Computed values

formula, space group, system, theory, remark, result
CuCo2GaTe4, No. 121, -, DFT (r2SCAN), not the ground state; doubtful, volume 24.6 Å³/atom
RhCu2Al4, No. 65, -, PET-OMat-S (machine-learned potential), without LO-TO splitting, highest zone-center phonon 367 cm-1
Ti3MoN4, No. 166, -, rSCAN, -, density of states within about 0.2 eV of the Fermi level 0.467 states/eV per atom
CO2, Pnma, at 1 GPa, DD-RSH-CAM, -, computed smallest direct gap 12.39 eV
CoRhAl, No. 216, -, SOGGA, -, formation energy 0.03 eV/atom
NaCaTiBiO6, No. 216, -, rMS-RPBEl, -, volume 13.1 Å³/atom
Ge2SeTe, No. 31, -, evGW0@PBEsol, -, computed band gap 0.65 eV
Cd3ZnSTe3, No. 160, -, hybrid DFT (HSE06), -, computed band gap 1.15 eV
TiIr2, No. 65, -, PBEsol+DMFT, -, computed band gap 0.00 eV
tetragonal CHN, No. 107, at a pressure of 4 GPa, MGGAC, -, electron effective mass 1.28 m_e
Mo3S4Te2, No. 164, -, hybrid DFT (HSE06), -, density of states within about 0.2 eV of the Fermi level 0.164 states/eV per atom
CaAuIn3, No. 107, -, DFT (PBEsol), -, lowest optical phonon at the zone centre (negative if imaginary) 49.18 cm⁻¹
Ir7Co, No. 225, -, PBEsol+SOC, -, "density of states within about 0.2 eV of the Fermi level 1.158 states/eV per atom; largest spin moment on one atom 0.854 μB; largest orbital moment on one atom, in size 0.059 μB"
C46H26Br6N8O12, P-1, at 1.5 GPa, mTASK, -, computed band gap 1.81 eV
Mo4Au3O12, No. 204, -2% equibiaxial strain in (001), DFT (PBEsol), -, "density of states within about 0.4 eV of the Fermi level 0.312 states/eV per atom; energy relative to the unstrained cell 14.72 meV/atom; mean in-plane stress, positive in tension -9.948 GPa"
UNI, No. 129, -, MS-B86bl, -, magnetic moment 0.67 μB/atom